An O atom (bonded to C and Al, and to Si of the surface) of intact adsorbed AlMe2(OiPr) on (111)-oriented CoSi2 with a bare surface ending in the atomic planes Si, Co, Si (surface coverage 0.91 nm⁻²) was studied in r2SCAN ΔSCF on r2SCAN+rVV10 geometries (remark: its lab check passed, but had no case like this; at best metastable, as a reacted form is lower), where its Fermi-referenced O 1s XPS binding energy calibrated to a single measured peak equals 531.99 eV.

A Zr atom (bonded to 7 O at 2.09 to 2.64 Å and 1 H at 2.15 Å; bonded to the added H; 3.6 Å into the orthorhombic Hf0.5Zr0.5O2 from the interface) at interstitial H (charge -1; 4.1 Å into the orthorhombic Hf0.5Zr0.5O2 from the interface) in a stack of orthorhombic Hf0.5Zr0.5O2(100) slab supported on non-crystalline SiO2 was studied in HSE06 (remark: one small model of the interface; the alloy is an ordered stand-in), where its ground-state IAO charge of Zr equals 1.60 e.

the ring-opening step cyclo[CCCH2CH2CHCCH2CH]* -> CCH2CH2CHCCH2CHC* on the Ir(211) surface was studied in harmonic transition-state theory on optB88-vdW//rev-vdW-DF2 (remark: the same calculation in rev-vdW-DF2 missed its lab check on barriers), where its lg(k_fwd/s⁻¹) at 200 °C equals 3.8, its lg(k_fwd/s⁻¹) at 300 °C equals 5.4, its lg(k_fwd/s⁻¹) at 400 °C equals 6.6 and its log10 kb(300 °C) in s⁻¹, backward reaction equals 4.1.

monoclinic (P21/c) HfO2 with Al on 3.12% and Sc on 3.12% of cation sites and compensating vacancies on 1.56% of O sites (unstressed, disorder represented by a single Hf30AlScO63 quasirandom cell) was studied in LDA (remark: not checked against measurements), where its pseudocubic short-axis length equals 5.050 angstrom, its median of the three pseudocubic lattice parameters equals 5.126 angstrom and its largest pseudocubic lattice parameter equals 5.201 angstrom.

a single C atom inserted into amorphous W2N (results from individual cells averaged) was studied in r2SCAN (remark: not checked against measurements; the glass itself settled at a site, which makes this unsure; a learned potential made the glass), where its zero-point correction to the activation energy of diffusion equals -0.02 eV.

Within LAK on r2SCAN geometries, SnO2 (P42/mnm) with Ti on 3.12% of the Sn sites (8.6×10²⁰ cm⁻³) (periodic array of neutral dopants, at the undoped r2SCAN lattice, no spin-orbit coupling) (remark: not checked against measurements) is found to have a number of free charge carriers in the host bands per impurity atom of 0.00.

Within HSE06, N on O's site with added H near the interface of amorphous HfO2 on amorphous InGaZn4O7 (2.7 Å into the amorphous InGaZn4O7 from interface 1) (remark: one site in one model; the passivant doesn't stay bonded at the defect; not checked against measurements) is found to have a H binding energy at fixed charge state q = +1 (free-atom reference, positive = bound) of 3.64 eV.

Within HSE06, an In_Hf center in m-hafnium dioxide (charge +1, spin 1, about C1 symmetry, nucleus: Hf with 7 O at 2.04 to 2.20 Å, 2.14 Å from the atom with the most spin) (remark: a lower, rearranged state exists) is found to have an integrated spin magnetization in the atom's Voronoi volume of -0.016 electrons, a spin-up minus spin-down s occupation in the atom's PAW sphere of -0.001 electrons, a site-projected net spin of p character (PAW sphere) of -0.001 electrons and an integrated d spin density inside the atomic PAW sphere of -0.016 electrons.

The initial uptake of tricarbonyl(trimethylenemethane)ruthenium after the inhibitor 3-hexyne (100 Pa; a full layer wherever it stays) on clean Mo(110) surface versus an a-SiO2 surface with 4.1 OH groups per nm² (P_prec = 10 Pa) was studied in transition-state theory on rev-vdW-DF2//r2SCAN+rVV10 (no better than guessing on published processes) (remark: this method missed its lab check on sticking probabilities; first steps on ideal surfaces, not a film's selectivity; one patch of a glass that a learned potential made; the limits are for a further step that takes 1 s or no time; the reference surface relaxed to a lower form; the slab has a lower form; this approach missed its lab check on selectivity; uptake on Mo(110) is rough), where its lower limit of log_10[R_uptake(Mo(110))/R_uptake(SiO2)] at 250 °C equals -13.3, its lower limit of log_10[R_uptake(Mo(110))/R_uptake(SiO2)] at 350 °C equals -11.4, its upper limit of log10 of the uptake rate on Mo(110) over that on SiO2 at 250 °C equals -11.0 and its upper limit of log10 of the uptake rate on Mo(110) over that on SiO2 at 350 °C equals -7.3.

The reaction O-[C3H9Si]* + Ru(EtCp)2 → O-Ru(EtCp)* + [C3H9Si]EtCp (Ru(EtCp)2 = bis(ethylcyclopentadienyl)ruthenium) at a full inhibitor layer of (dimethylamino)trimethylsilane (bound by SiMe3(NMe2) + H* → SiC3H9* + C2H7N; 2.5 per nm²), less one molecule per cell, on disordered RuO2 adlayer on Ru(0001) with surface OH coverage of 3.8 per nm² (model of native RuOx on Ru) (1.57 nm² supercell, gas pressure 10 Pa) was studied in transition-state theory on r2SCAN+rVV10 (remark: not checked against measurements; a structure isn't fully relaxed; from a constrained structure, not a true saddle; one patch of a glass that a learned potential made; other bonds change too; the final products' energy is unknown; with estimated vibrations), where its log10 of the net turnover frequency in s⁻¹ at 150 °C, neglecting competing reactions equals -36.0, its log10 of the net turnover frequency in s⁻¹ at 250 °C, neglecting competing reactions equals -29.5 and its log10 of the net turnover frequency in s⁻¹ at 350 °C, neglecting competing reactions equals -25.0.

Within rev-vdW-DF2, acac adsorbed on Mo(110) (acac: acetylacetonate) (remark: this method missed its lab check) is found to have a ΔEf (vs. CH4(g), H2O(g), H2(g)) of 2.21 eV.

Within LAK on r2SCAN geometries, an O atom (neighbours Ga at 1.98 Å (which has 5 O), In at 2.19 Å (5 O), Ga at 2.20 Å (6 O), In at 2.32 Å (4 O); 2.22 Å from the defect) at an O vacancy (charge +1; the missing O was bonded to 2 In and 1 Ga; nearest metals Ga at 1.9 Å, In at 2.1 Å, In at 2.4 Å, Ga at 3.0 Å and Ga at 3.4 Å) in amorphous In-Ga oxide (In:Ga = 1:2) (remark: a learned potential made the glass; this form is never the stable one in HSE06) is found to have a s-like net spin within the atom's PAW radius of 0.006 electrons and a spin-up minus spin-down p occupancy of the atom's PAW sphere of 0.061 electrons.

Within HSE06 on r2SCAN geometries, an In atom (bonded to 5 O; to 6 O without the defect; 2.62 Å from the defect) at an O vacancy holding two H (charge 0; as two H on metals; the missing O was bonded to 4 In and 1 Zn; nearest metals Zn at 1.7 Å, In at 2.4 Å, In at 2.6 Å, In at 2.7 Å and In at 2.7 Å) in amorphous In-Zn oxide (In:Zn = 5:1) (remark: such values missed their lab check, which had only other elements; a learned potential made the glass) is found to have a C_Q (e²qQ/h) of ¹¹⁵In of -175 MHz.

antipolar ZrO2 (orthorhombic, Pbca, No. 61) with cation-site occupancies of 6.25% La and 6.25% Gd and a compensating O-site vacancy fraction of 3.12% (unstressed, disorder represented by a single Zr28La2Gd2O62 quasirandom cell) was studied in HSE06 on r2SCAN+rVV10 geometries (remark: not checked against measurements; 4f levels left out), where its computed bandgap (counting any defect levels) equals 5.38 eV.

the gas-phase dissociative ionization e⁻ + NbI4 → NbI3 + I⁺ + 2 e⁻ was studied in CCSD(T)//ωB97X-D3(BJ) (remark: not checked against measurements; includes a large, rough spin-orbit shift), where its thermochemical threshold at 0 K equals 13.04 eV.

Within r2SCAN, an O atom (bonded to 3 In and 1 Zn; 3.10 Å from the defect) at an O vacancy holding two H (charge 0; as two H on metals; the missing O was bonded to 2 In and 2 Zn; nearest metals Zn at 2.0 Å, In at 2.1 Å, In at 2.2 Å, Zn at 2.5 Å and Zn at 3.4 Å) in amorphous In-Ga-Zn oxide (In:Ga:Zn = 2:1:1) (remark: not checked against measurements; a learned potential made the glass; with the core hole its sign may differ) is found to have a ΔEB(O 1s, initial state) with respect to the pristine-film O average of 0.40 eV and an initial-state contribution to the O 1s binding energy shift, referenced to the same atom with no defect present of 0.29 eV.

Within PBEsol + transition-state theory with r2SCAN vibrations, the Rh vacancy on Si-terminated B20 RhSi(110) (bulk-truncated surface, most stable termination) (remark: the same calculation in r2SCAN missed its lab check on pure metals' adatoms; a lower path may exist) is found to have a log10 D_defect (cm²/s) at 300 °C, ∥ [001] of -22.0, a log10 surface mass diffusivity δD [cm³/s], stoichiometric crystal, [001] direction, 100 °C of -52.0, a log10 surface mass diffusivity δD [cm³/s], stoichiometric crystal, [001] direction, 300 °C of -37.1 and a log10 surface mass diffusivity δD [cm³/s], stoichiometric crystal, [001] direction, 400 °C of -33.0.

the gas-phase dissociation InBr3(SMe2)⁻ → InBr3⁻ + Me2S was studied in ωB97M-V//ωB97X-D3(BJ) (remark: not checked against measurements), where its dissociation energy at 0 K equals 0.30 eV.

The etch step F2(g) → F (on a further Si and a further Si) + F (on the site's neighbour Si), with the surface's Si-Si parted (the first reaction of F2 near the Si-Si dimer bond of (*O)2(*SiF)SiF; O inserted in two of its back bonds) on (2×1)-reconstructed Si(100) surface with each dimer atom capped by a single F (1.18 nm² surface cell) was studied in HSE06-D3(BJ)//r2SCAN+rVV10 (remark: not checked against measurements), where its pre-reaction adsorption energy (negative = favorable) equals -0.04 eV and its E(product) − E(separated reactants) equals -6.33 eV.

Cu diffusing by the vacancy mechanism in molybdenum monophosphide (P-6m2, hexagonal) (substitutional on the Mo site, paired with V_Mo) was studied in RPBE on r2SCAN geometries (remark: the same calculation in r2SCAN missed its lab check; a structure wasn't relaxed in its final electronic state; a saddle isn't fully relaxed), where its Ea for diffusion at constant cv equals 3.56 eV.

Within HSE06-D3(BJ)//r2SCAN+rVV10, (dimethylamino)trimethylsilane adsorbed on amorphous Ta2O5 with 4.7 OH per nm² (1.27 nm² cell) (remark: not checked against measurements; one patch of a glass that a learned potential made; the slab has a lower form) is found to have an E_ads of the molecule (negative = bound) of -1.44 eV.

the gas-phase dissociation Se(tBu)Cl⁺ → Se(tBu)⁺ + Cl was studied in ωB97M-V//ωB97X-D3(BJ) (remark: not checked against measurements), where its dissociation energy at 0 K equals 2.76 eV.

Within r2SCAN, a Ti_Ta center in ferroelectric lithium metatantalate (R3c, rhombohedral) (remark: this charge state isn't settled) is found to have a d_min(Ti–O), q = +3 of 1.78 angstrom, an off-center distance of the Ti dopant, charge state +3 of 0.61 angstrom, a d_min(Ti–O), q = +2 of 1.80 angstrom, an off-center distance of the Ti dopant, charge state +2 of 0.39 angstrom, a d_min(Ti–O), q = -2 of 1.93 angstrom and an off-center distance of the Ti dopant, charge state -2 of 0.05 angstrom.

electron ionization of gaseous RhCl(CO)2 with neutral loss of RhCl(CO) to leave CO⁺ and 2 free electrons was studied in r2SCAN-D4//ωB97X-D3(BJ) (remark: not checked against measurements; a ground state's spin is unsure), where its thermochemical threshold at 0 K equals 16.04 eV.